[r²SCAN+rVV10] RbMgNpTe3 in Cmcm: effective mass of electrons = 3.60 mₑ
[r²SCAN] CaGe7N10 in Pc: effective mass of electrons = 0.30 mₑ
[r²SCAN] Ba2RuOF6 in Cc: effective mass of electrons = 0.17 mₑ
[r²SCAN] Li2SrSiSe4 in I-42m: effective mass of electrons = 0.42 mₑ
[r²SCAN] KCr3Se3 in P63/m: effective mass of electrons = 1.10 mₑ
[r²SCAN] CaNb3O6 in Immm: effective mass of electrons = 1.70 mₑ
[r²SCAN+rVV10] Cs3Ho3US8 in R-3m: effective mass of electrons = 4.70 mₑ
[r²SCAN] Cu6GeWSe8 in P63mc: effective mass of electrons = 0.19 mₑ
[r²SCAN+rVV10] NH4VO2(HPO4) in Pca21: effective mass of electrons = 5.70 mₑ
[r²SCAN+U+rVV10] O3-NiO2: effective mass of electrons = 1.10 mₑ
[r²SCAN] Ba3MgRhO6 in R-3c: effective mass of electrons = 5.50 mₑ
[r²SCAN+rVV10] BaAu2GeSe4 in I222: effective mass of electrons = 0.47 mₑ
[r²SCAN] Li4RhNbO6 in C2: effective mass of electrons = 4.30 mₑ
[r²SCAN] MgZn7O8 in P3m1: effective mass of electrons = 0.24 mₑ
[r²SCAN+rVV10] LiAuI2 in R-3m: effective mass of electrons = 0.35 mₑ
[r²SCAN] PbYF5 in C2/c: effective mass of electrons = 0.81 mₑ